Formula; Symmetry; Functional; Result
LiRhF₅; C2/c, no. 15; hybrid DFT (HSE06); largest absolute integrated magnetization in any Rh atomic sphere 0.59 Bohr magnetons
PdCrTe₄; P2/m, no. 10; r²SCAN+rVV10; stiffness matrix element C46 6.9 GPa